| Compound | Space group | System | Theory | Sn Mössbauer shift δ (w.r.t. CaSnO₃ or SnO₂) [mm/s] | tin quadrupole splitting Δ [mm/s] | EFG tensor eigenvalue Vzz for Sn [×10²¹ V/m²] | EFG asymmetry parameter η at the Sn site |
|---|---|---|---|---|---|---|---|
| triclinic SnV₂(P₂O₇)₂ | P1, triclinic | 119Sn Mössbauer effect | DFT (r2SCAN) | 4.43 | 0.83 | 8.70 | 0.99 |
| TiSnS3 | Pnma | 119Sn Mössbauer spectrum | r2SCAN+rVV10 | 3.29 | 1.03 | -11.7 | 0.57 |
| monoclinic La₃AlSn | C2/m, monoclinic | 119Sn Mössbauer effect | DFT (r2SCAN) | 1.91 | 0.27 | -3.03 | 0.63 |
| orthorhombic Mg₅Ir₆Sn | Cmmm, orthorhombic | 119Sn Mössbauer effect | DFT (r2SCAN) | 1.05 | -0.05 | 0.49 | 0.84 |
| tetragonal LaPd₂SnAs | P4/nmm, tetragonal | 119Sn Mössbauer effect | DFT (r2SCAN) | 1.73 | -0.14 | 1.71 | 0.00 |
| trigonal BaAu₂Ga₂Sn | P3̄m1, trigonal | 119Sn Mössbauer effect | DFT (r2SCAN) | 2.28 | 0.22 | -2.70 | 0.00 |
| rhombohedral MgIn₂SnBr₆ | R3, rhombohedral | 119Sn Mössbauer effect | r2SCAN+rVV10 | 4.25 | -0.14 | 1.73 | 0.00 |
| rhombohedral SnSbSe | R3̄m, rhombohedral | 119Sn Mössbauer effect | r2SCAN+rVV10 | 2.94 | 0.59 | -7.10 | 0.00 |